| formula | system | functional | remark | result |
|---|---|---|---|---|
| isolated system of one neutral titanium atom and one neutral silver atom | lowest-lying state found, measured from the free-atom dissociation limit | scalar-relativistic MP2 | not checked against measurements | interatomic potential at 1.3 Å 32.68 eV; interatomic potential at 1.4 Å 20.80 eV; interatomic potential at 1.5 Å 13.27 eV; interatomic potential at 1.6 Å 8.485 eV; interatomic potential at 1.8 Å 3.318 eV; interatomic potential at 2 Å 0.679 eV |
| shorted capacitor of polar (Pca21) Hf0.5Zr0.5O2 (001) on W(110) and under Mo(110) | 8 cation planes thick, ordered alloy, bcc W and bcc Mo strained to fit the film, abrupt single-domain model, polarization counted from cubic fluorite, at the bottom electrode | r2SCAN+rVV10 | this method missed its lab check; sensitive to the k-mesh; includes any change in the interface's bonding | change in electron Schottky barrier height on polarization reversal (P away from minus toward the electrode) -0.33 eV; electron barrier change ΔΦ$_{n}$ upon switching, scaled to the thick-film limit (polarization away from the electrode minus toward it) -0.32 eV; effective screening length of the electrodes -0.026 Å |
| an adlayer of Cp on Pt(111) | 1.69 nm² cell | RPBE//rev-vdW-DF2 | not checked against measurements; lies above a mixture of thinner and denser layers in rev-vdW-DF2 | adlayer formation energy per adsorbate at 3.5/nm², with gaseous CH$_{4}$ and H$_{2}$ as reference states 7.17 eV |
| the reaction Rh(acac)(cod)* → Rh(acac)* + cod* on Rh(111) precovered with 2.5 CH3 per nm² | 1.57 nm² cell, acac: acetylacetonate, cod: 1,5-cyclooctadiene | r2SCAN+rVV10//rev-vdW-DF2 | the same calculation in rev-vdW-DF2 missed its lab check on clean surfaces' barriers; the search may have missed a lower arrangement of the layer; DFT didn't follow the whole path; the slab's lower magnetic state isn't used | transition-state energy relative to the gas-phase reactant -1.26 eV |
| amorphous form of AlOF | reaction AlBr* + 2 F* → Al vacancy + AlF2Br(g) at a top Al atom (originally bonded to 4 F and 2 O), restructured surface, 1.39 nm² supercell | RPBE//r2SCAN+rVV10 | not checked against measurements; one site of one small amorphous model | E$_{des}$ of the etch product 2.74 eV |
| Cu(C$_{2}$H$_{5}$)(ad) + H(ad) → Cu(ad) + C$_{2}$H$_{6}$(ad) on Cu(111) | - | optB88-vdW//rev-vdW-DF2 | this method puts whole depositions too far uphill | reaction energy at infinite separation of the adsorbed species -0.64 eV |
| gaseous InO2 | name: indium dioxide | binary-encounter-Bethe (BEB) theory on Hartree-Fock orbitals with an ωB97M-V threshold | not checked against measurements | k$_{iz}$ (Maxwellian, T$_{e}$ = 2 eV) 1.3e-16 m³/s; k$_{iz}$ (Maxwellian, T$_{e}$ = 3 eV) 1.1e-15 m³/s; k$_{iz}$ (Maxwellian, T$_{e}$ = 5 eV) 7.3e-15 m³/s; k$_{iz}$ (Maxwellian, T$_{e}$ = 10 eV) 3.9e-14 m³/s |
| amorphous Si$_{3}$N$_{4}$ with 4.3 NH$_{2}$ and 4.3 NH per 100 Å² of surface | reaction Mo(CO)6 → Mo(CO)5* + CO at a full inhibitor layer of methanesulfonic acid (bound by MeSO3H + NH2* → CH3SO3* + NH3; 3.4 per nm²), less one molecule per cell,, lateral cell area 1.16 nm², under 10 Pa of gas | transition-state theory on HSE06-D3(BJ)//r2SCAN+rVV10 | not checked against measurements; its edge-sharing tetrahedra may be unusually reactive; one patch of a glass that a learned potential made; the slab has a lower form; with estimated vibrations | base-10 logarithm of the per-site net rate in s⁻¹ at 150 °C, assuming no competing reactions -10.6; base-10 logarithm of the per-site net rate in s⁻¹ at 250 °C, assuming no competing reactions -8.7; base-10 logarithm of the per-site net rate in s⁻¹ at 350 °C, assuming no competing reactions -7.4 |